Calculated properties

At the r²SCAN level, WRu₂Ga (space group P4/mmm, tetragonal) shows a mean atomic volume of 14.1 Å3/atom.